Calculated properties

Within r²SCAN, TiCuSiP (P4/nmm) is found to have an unsigned quadrupole coupling constant (QCC) of Cu of 11.7 MHz, a highest ν_NQR(Cu) of 5.86 MHz, an EFG V_zz (Si) of -3.28 ×10²¹ V/m², a silicon electric field gradient (EFG) asymmetry parameter of 0.00, an EFG V_zz (P) of 4.41 ×10²¹ V/m² and a phosphorus electric field gradient (EFG) asymmetry parameter of 0.00.
LiCaAl₃N₄ (I4₁/a) was studied in r²SCAN, where its unsigned quadrupole coupling constant (QCC) of Ca equals 3.61 MHz and its highest ν_NQR(Ca) equals 0.762 MHz.
eta-carbide-type Ti₃Cu₃O was studied in r²SCAN, where its unsigned quadrupole coupling constant (QCC) of O equals 0.383 MHz and its highest ν_NQR(O) equals 0.115 MHz.
BaLa2VO5 (Immm) was studied in r²SCAN+U, where its unsigned quadrupole coupling constant (QCC) of La equals 71.7 MHz, its highest ν_NQR(La) equals 15.3 MHz, its EFG V_zz (V) equals -7.49 ×10²¹ V/m², its vanadium electric field gradient (EFG) asymmetry parameter equals 0.05, its unsigned quadrupole coupling constant (QCC) of V equals 9.41 MHz and its highest ν_NQR(V) equals 2.02 MHz.